Computed values

Task: estimate the r²SCAN result for monoclinic InPt<sub>2</sub>RhBa<sub>8</sub> (space group P2/m, No. 10).
Answer: width of hyperbolic range 0.00 eV and mean interband ε2 from 800 to 2500 nm 21